r2SCAN predicts that Ag<sub>2</sub>InTaO<sub>5</sub> in P4mm (pressurized to 15 GPa) has a relative change in volume ΔV/V<sub>0</sub> of -11.14 %.
PBEsol predicts that HfTiZr2O8 in P-42m (+3% uniaxial strain along [001], other dimensions held) has an average electron effective mass of 2.37 m_e.
PBEsol predicts that PNbS4 in I-4 (+2% biaxial strain in the (001) plane) has an average volume per atom of 25.1 Å³ per atom.
SevenNet-l3i5 (machine-learned potential) predicts that Ba2RuSnO6 in P4/mmm has a Hill shear modulus of 80.98 GPa, an aggregate Young's modulus Y (VRH) of 206.2 GPa, an elastic constant C<sub>11</sub> of 271.2 GPa, an elastic constant C<sub>12</sub> of 96.15 GPa, an elastic constant C<sub>13</sub> of 92.54 GPa and an elastic constant C<sub>33</sub> of 260.9 GPa.
PBEsol gives SrFeCO<sub>2</sub> in P4/mmm (uniaxially strained by -4.5% along [001]) (remark: doubtful) an E(ε) − E(0) of 33.61 meV/atom.
PET-OMAD-S (machine-learned potential) predicts that TiTaNbRu<sub>3</sub> in Pmm2 ((001)-plane biaxial strain: -1.5%) has an E(ε) − E(0) of 3.330 meV/atom and an average in-plane stress (tensile positive) of -2.740 GPa.
PET-OMAD-S+D3(BJ) (machine-learned potential) predicts that α-Al<sub>2</sub>S<sub>3</sub> has an average volume per atom of 19.8 Å³ per atom.
HSE06 gives Sc<sub>2</sub>GaAlO<sub>6</sub> in P-6m2 a calculated energy band gap of 5.23 eV.